With DFT (PBEsol), we obtain for the L21 MnCu2Al (110) surface (8.3 Å thick layer) a ⟨dNN⟩ of 2.517 Å, a film thickness t from the outermost nuclear positions of 6.364 Å and a separation of the closest pair of atoms of 2.506 Å. With DFT (PBEsol), we obtain for a slab cut parallel to the (10-10) plane of Hf2Ni4ZnGa (t ≈ 10 Å, outermost Ni atoms replaced with Co) a ⟨dNN⟩ of 2.413 Å, a thickness excluding van der Waals radii of 9.055 Å and a substituent–host nearest-neighbor distance in the film of 2.330 Å. With DFT (PBEsol), we obtain for the NbV4Fe5 (110) surface (space group P4/mmm, no. 123) (4.0 Å thick layer) (remark: doubtful) a ⟨dNN⟩ of 2.332 Å, a film thickness t from the outermost nuclear positions of 2.304 Å and a separation of the closest pair of atoms of 2.295 Å. Calculations on the rocksalt ErS (110) surface (9.7 Å thick layer) with DFT (PBEsol) (remark: not the ground state) yield a ⟨dNN⟩ of 2.692 Å, a film thickness t from the outermost nuclear positions of 7.832 Å and a separation of the closest pair of atoms of 2.628 Å. Calculations on the (10-11) surface of PtCu6 (space group R-3) (12.9 Å film) with DFT (r2SCAN) yield a ⟨dNN⟩ of 2.493 Å, a film thickness t from the outermost nuclear positions of 11.98 Å and a separation of the closest pair of atoms of 2.431 Å. Calculations on the Mg3S2Se (100) surface (space group Immm, no. 71) (9.3 Å thick layer) with hybrid DFT (HSE06) yield a ⟨dNN⟩ of 2.523 Å, a film thickness t from the outermost nuclear positions of 7.761 Å and a separation of the closest pair of atoms of 2.447 Å. Calculations on the SrTa2O6 (010) surface (space group C2/m, no. 12) (7.7 Å thick layer) with hybrid DFT (HSE06) yield a ⟨dNN⟩ of 1.919 Å, a film thickness t from the outermost nuclear positions of 6.207 Å and a separation of the closest pair of atoms of 1.780 Å. Calculations on a (001) film of CaGaAl2 (about 11 Å thick (on the ordered crystal's own axes), with Sn for the outermost Al) with DFT (PBEsol) yield a ⟨dNN⟩ of 2.696 Å, a thickness excluding van der Waals radii of 10.62 Å and a substituent–host nearest-neighbor distance in the film of 2.773 Å. With hybrid DFT (HSE06), we obtain for the In2AlNP2 (100) surface (space group Imm2, no. 44) (9.4 Å thick layer) a ⟨dNN⟩ of 2.216 Å, a film thickness t from the outermost nuclear positions of 8.499 Å and a separation of the closest pair of atoms of 1.839 Å. With DFT (r2SCAN), we obtain for the TaIrZn2 (110) surface (space group F-43m, no. 216) (8.7 Å thick layer) a ⟨dNN⟩ of 2.564 Å, a film thickness t from the outermost nuclear positions of 7.787 Å and a separation of the closest pair of atoms of 2.525 Å. Calculations on a slab cut parallel to the (11-20) plane of ZrAuGa (t ≈ 9 Å, outermost Au atoms replaced with Ag) with DFT (PBEsol) yield a ⟨dNN⟩ of 2.645 Å, a thickness excluding van der Waals radii of 6.815 Å and a substituent–host nearest-neighbor distance in the film of 2.559 Å. With DFT (r2SCAN), we obtain for the (010) surface of V3Cu (space group Cmmm) (3.9 Å film) a ⟨dNN⟩ of 2.376 Å, a film thickness t from the outermost nuclear positions of 1.942 Å and a separation of the closest pair of atoms of 2.321 Å. Calculations on a 2D form of Hf4PtS10 (space group C2/m, no. 12) (1-layer) with r²SCAN+D3(BJ) yield a ⟨dNN⟩ of 2.499 Å, a thickness excluding van der Waals radii of 3.061 Å, a cell parameter a of 3.620 Å and a unit-cell parameter b of 30.69 Å. Calculations on the Cd4FeOSe4 (100) surface (space group I-4, no. 82) (18.1 Å thick layer) with DFT (r2SCAN) yield a ⟨dNN⟩ of 2.323 Å, a film thickness t from the outermost nuclear positions of 17.84 Å and a separation of the closest pair of atoms of 2.059 Å. With DFT (r2SCAN), we obtain for the (11-20) surface of Hf4AuSnN2 (space group P-6m2) (8.1 Å film) a ⟨dNN⟩ of 2.339 Å, a film thickness t from the outermost nuclear positions of 6.821 Å and a separation of the closest pair of atoms of 2.086 Å. With DFT (r2SCAN), we obtain for the Mg2PdGa3 (10-10) surface (space group P63/mmc, no. 194) (4.5 Å thick layer) a ⟨dNN⟩ of 2.721 Å, a film thickness t from the outermost nuclear positions of 3.506 Å and a separation of the closest pair of atoms of 2.550 Å. Calculations on the (101) surface of SrRh2As2 (space group I4/mmm) (7.6 Å film) with DFT (r2SCAN) yield a ⟨dNN⟩ of 2.544 Å, a film thickness t from the outermost nuclear positions of 6.647 Å and a separation of the closest pair of atoms of 2.341 Å. With r²SCAN+D3(BJ), we obtain for a 2D form of ordered Hf0.5Zr0.5VSe4 (space group C2/m, no. 12) (2 monolayers) a ⟨dNN⟩ of 2.562 Å, a thickness excluding van der Waals radii of 9.370 Å and a mean spacing of neighbouring layers of 6.148 Å. Calculations on the (010) surface of IrN2 (space group P21/c) (4.9 Å film) with DFT (r2SCAN) yield a ⟨dNN⟩ of 1.475 Å, a film thickness t from the outermost nuclear positions of 3.776 Å and a separation of the closest pair of atoms of 1.238 Å. With DFT (PBEsol), we obtain for the NbMn2 Laves phase (10-10) surface (4.1 Å thick layer) a ⟨dNN⟩ of 2.420 Å, a film thickness t from the outermost nuclear positions of 2.936 Å and a separation of the closest pair of atoms of 2.294 Å. Calculations on the (0001) surface of Ni3In (space group P63/mmc) (6.2 Å film) with DFT (r2SCAN) yield a ⟨dNN⟩ of 2.514 Å, a film thickness t from the outermost nuclear positions of 4.612 Å and a separation of the closest pair of atoms of 2.474 Å. Calculations on a 2D form of ordered HfSe0.5Te1.5 (space group Pm, no. 6) (1-layer) with r²SCAN+D3(BJ) yield a ⟨dNN⟩ of 2.776 Å, a thickness excluding van der Waals radii of 3.557 Å, a cell parameter a of 3.933 Å and a unit-cell parameter b of 6.798 Å. Calculations on the Hf2Ti4In3 (100) surface (space group C2/m, no. 12) (20.7 Å thick layer) with DFT (r2SCAN) yield a ⟨dNN⟩ of 2.885 Å, a film thickness t from the outermost nuclear positions of 19.31 Å and a separation of the closest pair of atoms of 2.787 Å. With hybrid DFT (HSE06), we obtain for the ScO2 (010) surface (space group C2/m, no. 12) (10.1 Å thick layer) a ⟨dNN⟩ of 1.839 Å, a film thickness t from the outermost nuclear positions of 8.538 Å and a separation of the closest pair of atoms of 1.417 Å. With r²SCAN+D3(BJ), we obtain for a sheet of Sn4SSe7 (space group Cm) (1 layer) a ⟨dNN⟩ of 2.674 Å, a thickness excluding van der Waals radii of 3.237 Å, a cell parameter a of 3.808 Å and a unit-cell parameter b of 13.14 Å. Calculations on a sheet of CdI2-type VBr2 (space group P-3m1) (4 layers) with HSE06+D3 (remark: not the ground state) yield a ⟨dNN⟩ of 2.645 Å, a thickness excluding van der Waals radii of 21.88 Å and a mean spacing of neighbouring layers of 6.316 Å. With DFT (r2SCAN), we obtain for the (11-20) surface of TaRuGe (space group P-6m2) (6.4 Å film) a ⟨dNN⟩ of 2.540 Å, a film thickness t from the outermost nuclear positions of 4.959 Å and a separation of the closest pair of atoms of 2.397 Å. With DFT (r2SCAN), we obtain for the (11-20) surface of Ba2PtGa (space group R3m) (9.0 Å film) a ⟨dNN⟩ of 2.832 Å, a film thickness t from the outermost nuclear positions of 6.921 Å and a separation of the closest pair of atoms of 2.473 Å. Calculations on the CdSnAsSb (010) surface (space group Cc, no. 9) (9.0 Å thick layer) with DFT (r2SCAN) yield a ⟨dNN⟩ of 2.659 Å, a film thickness t from the outermost nuclear positions of 7.556 Å and a separation of the closest pair of atoms of 2.524 Å. With DFT (PBEsol), we obtain for a slab cut parallel to the (010) plane of Ba4Ag2N (≈12-Å-thick layer with the outermost Ba substituted by Pb, indices in the ordered crystal's lattice basis) a ⟨dNN⟩ of 2.600 Å, a thickness excluding van der Waals radii of 10.25 Å and a substituent–host nearest-neighbor distance in the film of 2.299 Å. Calculations on the (100) surface of MnB (space group Cmcm) (5.8 Å film) with DFT (r2SCAN) yield a ⟨dNN⟩ of 1.945 Å, a film thickness t from the outermost nuclear positions of 4.599 Å and a separation of the closest pair of atoms of 1.683 Å. With DFT (r2SCAN), we obtain for the NiVO4 (001) surface (space group C2/m, no. 12) (6.0 Å thick layer) a ⟨dNN⟩ of 1.760 Å, a film thickness t from the outermost nuclear positions of 4.483 Å and a separation of the closest pair of atoms of 1.625 Å.